Computed values

| Compound | Space group | System | Theory | Result |
|---|---|---|---|---|
| Ir6Sr4O19 | I23, cubic | - | DFT (r2SCAN) | theoretical density 7.53 g/cm3; formation energy ΔEcp relative to the most competing phases -16 meV atom⁻¹; cohesive energy 5.14 eV/atom; total density of states (TDOS) at EF 0.20 per eV per atom |
| SnAl16Cu16Te15S16 | P1, triclinic | non-spin-polarized | B3LYP | theoretical density 4.32 g/cm3 |
| Ag2MgHfO4 | C2/c | (22-3) surface | DFT (r2SCAN) | specific surface energy 1.0 J/m^2 |
| Ti3BO | Cmcm, orthorhombic | (023) facet | DFT (r2SCAN) | work function 4.1 eV |